compound  space group  theory  400–700 nm absorption cross section per volume of a sphere in water in the small-particle limit [μm²/μm³]  700–1350 nm absorption cross section per volume of a sphere in water in the small-particle limit [μm²/μm³]
La₂MgNi₄Ga₃  P-4m2  r2SCAN  21  5.9
Sc₂Co₂Si₂C  C2/m  r2SCAN  15  6.6